Calculated properties

With HSE06, we obtain for Ga6P3NSb2 [Cm] (remark: doubtful: the cell and its end members may not have kept one structure) an energy of mixing from Ga3P2Sb and Ga3N2Sb in the Cm structure of 62.68 meV/atom.

Calculations on Ga3PNSb [Cm] with r²SCAN+SOC (remark: doubtful: it includes the strain energy of another functional's geometry) yield an energy of mixing from Ga3P2Sb and Ga3N2Sb in the Cm structure of 161.9 meV/atom.

Calculations on Ga6PN3Sb2 [Cm] with r2SCAN (remark: doubtful: the cell and its end members may not have kept one structure) yield an energy of mixing from Ga3P2Sb and Ga3N2Sb in the Cm structure of 147.7 meV/atom.